Computed values

When the vacancy–O complex (v_{Si}–O_{i}) in β-Si3N4 (charge +3, spin 1/2, about C1 symmetry, nucleus: N with 1 O at 1.41 Å and 2 Si at 1.72 to 1.74 Å, 2.26 Å from the atom with the most spin) is calculated with HSE06, the a_iso(¹⁴N) is 5.57 MHz, the dipolar hyperfine coupling T of ¹⁴N (A∥ = A_iso + 2T) is 1.22 MHz, the ¹⁴N nuclear quadrupole coupling constant is 7.92 MHz, the EFG asymmetry parameter η is 0.51, the atomic spin population (Voronoi partitioning) is 0.015 electrons and the s-orbital spin population in the atom's PAW sphere is 0.002 electrons.